Calculated properties

## CdI2-type HfS2, substitutional Cr impurity at the Hf site, using elemental reference phases for the atomic chemical potentials
DFT-HSE06 results
remark: a hybrid suits this metal reservoir poorly; not checked against measurements
defect formation energy with E_F halfway between the VBM and CBM: 2.87 eV
energetically most favorable charge state, Fermi level halfway between VBM and CBM: -1 e
E_f(q = 0, E_F = E_VBM): 3.71 eV
E_f(q = -1, E_F = E_VBM): 3.79 eV

## β-Si3N4 [P63/m, No. 176], Mn at an interstitial site, at the chemical-potential limit giving the lowest formation energy, Δμ(Mn) = -0.26 eV (elemental reference)
r²SCAN with HSE06 band edges results
remark: a lower state may be missing; not checked against measurements
defect formation energy with E_F halfway between the VBM and CBM: 3.64 eV

## 2H-MoS2 [P63/mmc, No. 194], substitutional Ge impurity at the Mo site, using elemental reference phases for the atomic chemical potentials
rev-vdW-DF2 with HSE06 band edges results
remark: not checked against measurements
defect formation energy with E_F halfway between the VBM and CBM: 4.66 eV
energetically most favorable charge state, Fermi level halfway between VBM and CBM: -1 e

## ZrO2 [P42/nmc, No. 137], Pt at an interstitial site, using elemental reference phases for the atomic chemical potentials
r²SCAN with HSE06 band edges results
remark: a lower state may be missing; not checked against measurements
defect formation energy with E_F halfway between the VBM and CBM: 5.52 eV
energetically most favorable charge state, Fermi level halfway between VBM and CBM: 2 e